Computed values

Calculations on dissociation of adsorbed SiF$_{4}$ into SiF$_{3}$* and F* on Si-terminated t-MoSi$_{2}$(112) (tetragonal) with harmonic transition-state theory on rev-vdW-DF2 (remark: this method missed its lab check on barriers; DFT didn't follow the whole path) yield a 200 °C forward rate constant, log10(k/s⁻¹) of 3.0, a 300 °C forward rate constant, log10(k/s⁻¹) of 4.5, a 400 °C forward rate constant, log10(k/s⁻¹) of 5.5, a log10(k$_{rev}$/s⁻¹) at 300 °C, per site at unit coverages of -3.6 and a log10 of the reactive sticking coefficient at 300 °C of -8.7.
With rev-vdW-DF2, we obtain for the SiI$_{3}$CH$_{2}$CHCH$_{2}$* → SiI$_{2}$CH$_{2}$CHCH$_{2}$* + I* step on the Ni-terminated δ-Ni$_{2}$Si(100) slab (axes b < a < c) a breaking Si-I bond distance at the TS of 2.64 Å, a magnitude of the imaginary vibrational wavenumber at the saddle point, slab kept rigid of 63 cm⁻¹, a net Bader charge of the adsorbate at the transition state of -0.16 e and a ZPVE correction to the forward barrier height of -0.02 eV.
Calculations on the reaction MoCl4(g) + CH3OH(g) → Mo(s) + CO(g) + 4 HCl(g) with RPBE//rev-vdW-DF2 (remark: this method missed its lab check, putting depositions too far uphill) yield a ΔE$_{rxn}$ (electronic) of 2.12 eV, a free energy of reaction, ΔG$_{r}$, at 200 °C and a partial pressure of 1 bar for each gas of -0.07 eV, a free energy of reaction, ΔG$_{r}$, at 300 °C and a partial pressure of 1 bar for each gas of -0.44 eV and a free energy of reaction, ΔG$_{r}$, at 400 °C and a partial pressure of 1 bar for each gas of -0.81 eV.
Calculations on gaseous RhI3 with PBE0-D3(BJ) yield an energy of the triplet relative to the singlet of 11.5 kJ/mol and an energy of the quintet relative to the singlet of 27.5 kJ/mol.
Calculations on an O atom (bonded to 2 Ga and 1 Zn; 3.17 Å from the defect) at interstitial H (charge -1; as a hydroxyl; nearest metals Ga at 2.5 Å, Ga at 2.6 Å, Ga at 2.6 Å, In at 2.7 Å and Ga at 3.4 Å) in amorphous mixed oxide of indium, gallium and zinc in the atomic proportions 1:2:1 with DFT (r2SCAN) (remark: such values missed their lab check; a learned potential made the glass; metals trap two of the electrons, and in HSE06 such forms are almost never as stable as charge +1; includes a lasting rearrangement of the glass) yield a ¹⁷O quadrupole coupling constant (C_Q) of 4.15 MHz and an asymmetry parameter η of the electric field gradient tensor of 0.46.
With rev-vdW-DF2, we obtain for CH$_{3}$C(CH$_{2}$)NCCH$_{2}$ on the Si-terminated (111) surface of CoSi$_{2}$ a shortest C–Si bond length between adsorbate and surface of 1.98 Å, a shortest C–Co bond length between adsorbate and surface of 1.90 Å, a shortest N–Si bond length between adsorbate and surface of 1.84 Å, a longest intra-adsorbate C-C bond length of 1.50 Å and a maximum C-N bond length within the adsorbate of 1.42 Å.
With harmonic transition-state theory on optB88-vdW//rev-vdW-DF2, we obtain for SiClF(a) → SiCl(a) + F(a) on the Si-terminated (10$\bar{1}$2) face of TaSi$_{2}$ (remark: the same calculation in rev-vdW-DF2 missed its lab check on barriers; the surface itself rearranges) a 200 °C forward rate constant, log10(k/s⁻¹) of 8.3, a 300 °C forward rate constant, log10(k/s⁻¹) of 8.9, a 400 °C forward rate constant, log10(k/s⁻¹) of 9.4 and a log10(k$_{rev}$/s⁻¹) at 300 °C, per site at unit coverages of 7.4.
Calculations on an In atom (neighbours O at 2.10, 2.11, 2.13, 2.16 and 2.35 Å; nearest metal Ga at 3.27 Å; 2.56 Å from the defect) at an O vacancy (charge +2; the missing O was bonded to 3 In and 1 Ga; nearest metals In at 2.2 Å, Ga at 2.4 Å, In at 2.4 Å, In at 2.6 Å and Ga at 3.4 Å) in amorphous InGaZnO4 with HSE06 on r2SCAN geometries (remark: such values missed their lab check, which had only other elements; a learned potential made the glass) yield a quadrupole coupling constant C_Q of ¹¹⁵In of -148 MHz and an asymmetry parameter η of the electric field gradient tensor of 0.23.
With HSE06-D3(BJ)//r2SCAN+rVV10, we obtain for the reaction Co* + Cl* + Hacac(g) → Co(acac)* + HCl(g) at the added Co atom (originally bonded to 4 Cl) on CoCl$_{2}$(10$\bar{1}$4) + 1 CoCl$_{2}$ unit (lateral cell area of 1.49 nm²) (remark: not checked against measurements) a ΔE of ligand uptake of -0.61 eV.
With PBE0-D3(BJ)//ωB97X-D3(BJ), we obtain for the product complex of the gas-phase ligand exchange SiH2Cl2 + AlH3 → SiH3Cl + AlH2Cl (singlet) (remark: not checked against measurements) a ΔH_298 with respect to the isolated reactants of -107.3 kJ/mol.
With rev-vdW-DF2, we obtain for the reaction Co(CH3N(CH2)CH2CH2N(CH3)CH3)Cl2* → CoCl2* + CH3N(CH2)CH2CH2N(CH3)CH3* on Al/Co-terminated CoAl(110) (remark: this method puts whole depositions too far uphill) a reaction energy E$_{rxn}$, non-interacting separate adsorbates of -0.09 eV.
With scalar-relativistic r2SCAN, we obtain for an isolated neutral Cu–Ir atom pair (lowest-lying state found, central collision (b = 0), energy in the centre-of-mass frame) (remark: not checked against measurements; lacks spin-orbit coupling, which matters here) an apsis of the collision at 1 eV of 1.774 Å, an apsis of the collision at 3 eV of 1.697 Å, an apsis of the collision at 10 eV of 1.539 Å, an apsis of the collision at 30 eV of 1.333 Å and an apsis of the collision at 100 eV of 1.089 Å.
Calculations on cleavage of fluorine from surface-bound SiFCH3, with SiCH3 and F both staying adsorbed, on NbSi2(10-12) terminated by silicon with optB88-vdW//rev-vdW-DF2 (remark: not checked against measurements) yield a reaction energy E$_{rxn}$, non-interacting separate adsorbates of -0.32 eV.
Calculations on P on O's site in tetragonal PbTiO3 (P4mm) (on the 1b site with 1 Ti neighbours at a mean 1.76 Å) with DD-RSH-CAM (remark: an unsure finite-size correction; a lower state may be missing; this method missed its lab check) yield a transition level ε(7+/−) measured from the VBM of 2.03 eV and a transition level ε(7+/−) measured down from the CBM of 1.85 eV.
With RPBE//r2SCAN+rVV10, we obtain for the etch step (*O)Si(CH3)3 + H2O(g) → *OH + Si(CH3)3(OH)(g) (H2O breaking the last Si-O back bond) on TMS-capped α-cristobalite SiO$_{2}$(101) (2.4 OTMS/nm², 2.4 OH/nm²) (lateral cell area of 1.63 nm²) (remark: r2SCAN+rVV10 missed its lab check on barriers; a higher saddle may lie on the way) an activation barrier relative to the adsorbed state of 1.75 eV, a saddle-point energy relative to the separated reactants of 1.39 eV and a barrier for the reverse step, starting from the adsorbed products of 2.40 eV.
Calculations on the gas-phase dissociative ionization e⁻ + SiH(OEt) → Si(OEt)⁺ + H + 2 e⁻ with CCSD(T)//ωB97X-D3(BJ) (remark: not checked against measurements) yield a thermochemical reaction threshold ΔE(0 K) of 9.27 eV.
With r2SCAN+rVV10, we obtain for polar orthorhombic (Pca2_1) Hf$_{0.5}$Zr$_{0.5}$O$_{2}$, Ge on 6.25% of cation sites, uncompensated O vacancies on 3.12% of O sites (0 GPa, Hf$_{15}$Zr$_{15}$Ge$_{2}$O$_{62}$ quasirandom supercell, single configuration, single domain, 1-axis on the long axis, 3-axis on the polarization vector as defined from cubic fluorite) (remark: not checked against measurements) a piezoelectric tensor element e31 of -2.23 C/m², a piezoelectric tensor element e32 of -2.14 C/m², a piezoelectric tensor element e15 of -0.67 C/m² and a piezoelectric tensor element e24 of 0.60 C/m².
With ωB97M(2)//PBE0-D3(BJ), we obtain for the gas-phase reaction Ti(MeCp)(OtBu)3 → Ti(MeCp)(OH)(OtBu)2 + Me2C=CH2 (remark: not checked against measurements) a one-step enthalpy of the transition state relative to the reactants at 298 K of 226.4 kJ/mol.
Calculations on Gd-doped wurtzite GaN with Gd on 16.7% of cation sites ((0001) epitaxial film, -3% biaxial strain, alloy modeled by one Ga$_{40}$Gd$_{8}$N$_{48}$ SQS) with DFT (r2SCAN) (remark: not checked against measurements) yield a lattice constant a of 3.199 Å and a unit-cell parameter c of 5.401 Å.
Calculations on substitutional boron next to an interstitial manganese atom in Si (lowest-energy configuration for each charge state) with DFT (r2SCAN) yield a transition level ε(+/0) measured from the VBM of 0.37 eV, a pressure dependence of the (+1/0) level above E$_{V}$, d(E$_{T}$ − E$_{V}$)/dP of -22 meV/GPa and a linear pressure coefficient of E$_{CBM}$ − ε(+1/0) of 4 meV/GPa.
Calculations on Hf$_{0.5}$Zr$_{0.5}$O$_{2}$ in the polar orthorhombic Pca2_1 structure with La replacing 6.25% of the cations and O vacancies on 1.56% (compensating) and 3.12% (uncompensated) of the O sites (0 GPa, Hf$_{15}$Zr$_{15}$La$_{2}$O$_{61}$ quasirandom supercell, single configuration, single domain, 1-axis on the long axis, 3-axis on the polarization vector as defined from cubic fluorite) with DFT (r2SCAN) (remark: not checked against measurements) yield an elastic constant C$_{11}$ of 333 GPa, an elastic constant C$_{22}$ of 356 GPa, an elastic constant C$_{33}$ of 346 GPa, an elastic constant C$_{23}$ of 118 GPa, an elastic constant C$_{13}$ of 102 GPa and an elastic constant C$_{12}$ of 131 GPa.
With PW6B95-D3(BJ)//ωB97X-D3(BJ), we obtain for the gas-phase ligand exchange WOCl4 + Al(N(CH3)2)3 → WO(N(CH3)2)Cl3 + Al(N(CH3)2)2Cl (remark: not checked against measurements) a TS enthalpy at 298 K relative to separated reactants (singlet pathway, step 2 of 2) of -113.3 kJ/mol.
With DFT (PBEsol), we obtain for rutile TiO2 with 2 Ca for Ti and 2 O vacancies in 8 formula units (lowest arrangement found, stress-free, space group Amm2) (remark: not checked against measurements; the rutile cell is probably only metastable; the rutile cell is partly reconstructed; its symmetry isn't settled) a minimum Γ-point optical phonon wavenumber (22-atom cell, without LO/TO splitting) of 19 cm⁻¹ and a highest optical phonon frequency at q = 0 (22-atom cell, no non-analytical correction) of 853 cm⁻¹.
Calculations on the bond scission of adsorbed CH2CHC(O)CHCC that gives CHCHC(O)CHCC* and H* on rhodium (211) with r2SCAN+rVV10//rev-vdW-DF2 (remark: the same calculation in rev-vdW-DF2 missed its lab check; the slab's lower magnetic state isn't used) yield a forward barrier E$_{a}$,fwd, referenced to the adsorbed reactant of 0.51 eV.